DFT results

At the HSE06 level, europium disilicide [I4/mmm, no. 139] shows a mean density of states in a window of roughly ±0.2 eV centred on E_F of 0.402 states/eV per atom, a degree of spin polarisation around E_F of 17.47 % and a maximum local spin moment of 6.864 Bohr magnetons.